Computed values

CuAg3Sb4 (#8); DFT (PBEsol); mean distance from Ag to its 9 nearest neighbours 2.919 Å; mean distance from Cu to its 9 nearest neighbours 2.871 Å